Calculated properties

Crystal, Theory, Distance to the nearest Zr atom (at the easiest hop's saddle) [Å], Height above the clean surface's outermost atom (at the easiest hop's saddle) [Å], Magnitude of its Hirshfeld spin moment (at the easiest hop's saddle) [μB]
F/Zr(0001) (single adatom), PBEsol, 2.14, 1.51, 0.00